{"compound": "a Si vacancy near the interface of nitrided SiO2 on the polar faces of 4H-SiC", "system": "3.2 Å into the 4H-SiC from interface 1, the Si face, (0001), of 4H-SiC against nitrided SiO2, at a site bonded to 4 C", "method": "TASK", "remark": "one site in one model; the defect moves or rebonds away from this site; its rebonding leaves an atom further out short of a bond; the same calculation in HSE06 missed its lab check", "transition level above valence band of 4H-SiC (+2/+1) [eV]": 0.73}